Simulation summary

Within DFT-r2SCAN, Ag17PdF9 (P3m1) is found to have a density of 8.82 g/cm³, an energy above competing phases of 12 meV/atom, a cohesive energy of 3.07 eV/atom and a states at Fermi level of 0.13 per eV per atom.
Zn2Au3TaO6 (C2/m) was studied in DFT-r2SCAN, where its density equals 10.62 g/cm³, its energy above competing phases equals 85 meV/atom and its cohesive energy equals 4.60 eV/atom.
Within revTPSS, In8Ge7O24(CO4) (Cm) is found to have a density of 5.63 g/cm³.
barium orthotellurate (Ba3TeO6) (R-3) was studied in r2SCAN+rVV10, where its density equals 5.70 g/cm³, its energy above competing phases equals 103 meV/atom and its cohesive energy equals 5.10 eV/atom.
Li7TlGa8Te16 (P-4) was studied in DFT-r2SCAN, where its density equals 4.71 g/cm³, its energy above competing phases equals 43 meV/atom and its cohesive energy equals 2.92 eV/atom.
Within DFT-r2SCAN, hexagonal niobium diboride is found to have a density of 6.86 g/cm³, an energy above competing phases of 2 meV/atom, a cohesive energy of 7.00 eV/atom and a states at Fermi level of 0.33 per eV per atom. In the lab, it shows a density of 6.8 g/cm³ (hexagonal, 298 K) and a cohesive energy of 480.3 kcal/mol (derived from formation enthalpy at 298 K).
Within r2SCAN+rVV10, K2Ba3Sb3 (P63/mcm) is found to have a density of 4.26 g/cm³, an energy above competing phases of 77 meV/atom, a cohesive energy of 3.12 eV/atom and a states at Fermi level of 0.74 per eV per atom.
Ca2YNiGa3 (Imm2) was studied in DFT-PBEsol, where its density equals 4.77 g/cm³, its energy above competing phases equals 47 meV/atom and its states at Fermi level equals 0.64 per eV per atom.